FeP₄ [P2₁/c] / GGA-PBE / density: 4.16 g/cm³ / energy above competing phases: 55 meV/atom / cohesive energy: 4.12 eV/atom; vs experiment: FeP4 (monoclinic, P21/c): density 4.133 g/cm³